Computed values

HfCl4 adsorbed on a full inhibitor layer of (dimethylamino)trimethylsilane (bound by SiMe3(NMe2) + H* → SiC3H9* + C2H7N; 2.7 per nm²) on amorphous Al₂O₃ surface bearing 7.2 OH groups per nm² (surface cell area 1.11 nm²) was studied in HSE06-D3(BJ)//r2SCAN+rVV10 (remark: not checked against measurements; one patch of a glass that a learned potential made; the slab has a lower form), where its ΔE_ads for the molecularly adsorbed state (negative = stable) equals -0.93 eV.
HfCl4 adsorbed on a full inhibitor layer of aniline (bound by aniline → C6H6N* + H*; 1.4 per nm²) on dried a-SiO₂ substrate with strained Si exposed at the surface and free OH at 1.4 groups/nm² (surface cell area 1.45 nm²) was studied in optB88-vdW//r2SCAN+rVV10 (remark: not checked against measurements; one patch of a glass that a learned potential made; the slab has a lower form), where its ΔE_ads for the molecularly adsorbed state (negative = stable) equals -1.18 eV.
(cyclopentadienyl)tris(dimethylamido)hafnium adsorbed on a full inhibitor layer of butanal (bound by butanal → C4H7O* + ½ H2; 4.0 per nm²) on bare W(110) surface (surface cell area 1.48 nm²) was studied in rev-vdW-DF2//r2SCAN+rVV10 (remark: not checked against measurements), where its ΔE_ads for the molecularly adsorbed state (negative = stable) equals -0.55 eV.
Within optB88-vdW//r2SCAN+rVV10, bis(ethylbenzene)molybdenum adsorbed on a full inhibitor layer of pyridine (bound by pyridine → C5H4N* + ½ H2; 4.5 per nm²), less one molecule per cell, on bare TiN(100) (1.78 nm² cell) (remark: not checked against measurements; a structure isn't fully relaxed) is found to have a ΔE_ads for the molecularly adsorbed state (negative = stable) of -0.89 eV.
Within optB88-vdW//r2SCAN+rVV10, trimethylamine adsorbed on amorphous HfO₂ surface bearing 6.7 OH groups per nm² (surface cell area 1.19 nm²) (remark: not checked against measurements; one patch of a glass that a learned potential made) is found to have a ΔE_ads for the molecularly adsorbed state (negative = stable) of -1.19 eV.
Within optB88-vdW//r2SCAN+rVV10, H2 adsorbed on a full inhibitor layer of (dimethylamino)trimethylsilane (bound by SiMe3(NMe2) + H* → SiC3H9* + C2H7N; 2.0 per nm²) on β-Si₃N₄(0001) with 6.0 OH/nm² and 6.0 NH/nm² (surface cell area 1.50 nm²) (remark: r2SCAN+rVV10 missed its lab check on layers' densities and losses; the slab has a lower form) is found to have a ΔE_ads for the molecularly adsorbed state (negative = stable) of -0.05 eV.
Within r2SCAN+rVV10, RuO4 adsorbed on a full inhibitor layer of aniline (bound by aniline → C6H6N* + ½ H2; 1.9 per nm²) on bare Ru(0001) surface (surface cell area 1.57 nm²) (remark: not checked against measurements) is found to have a ΔE_ads for the molecularly adsorbed state (negative = stable) of -4.75 eV.
HfCl4 adsorbed on a full inhibitor layer of (dimethylamino)trimethylsilane (bound by SiMe3(NMe2) + H* → SiC3H9* + C2H7N; 2.7 per nm²), less one molecule per cell, on Mo native oxide, modeled as a-MoO₃ with 4.1 OH/nm² (surface cell area 1.46 nm²) was studied in HSE06-D3(BJ)//r2SCAN+rVV10 (remark: not checked against measurements; one patch of a glass that a learned potential made), where its ΔE_ads for the molecularly adsorbed state (negative = stable) equals -1.09 eV.
1-octanethiol adsorbed on bare Cu(111) surface (surface cell area 1.48 nm²) was studied in optB88-vdW//r2SCAN+rVV10 (remark: not checked against measurements), where its ΔE_ads for the molecularly adsorbed state (negative = stable) equals -1.46 eV.
MoO2Cl2 adsorbed on a full inhibitor layer of hexafluoroacetylacetone (enol) (bound by Hhfac → C5HO2F6* + ½ H2; 2.6 per nm²), less one molecule per cell, on bare Mo(110) surface (surface cell area 1.54 nm²) was studied in rev-vdW-DF2//r2SCAN+rVV10 (remark: not checked against measurements), where its ΔE_ads for the molecularly adsorbed state (negative = stable) equals -3.32 eV.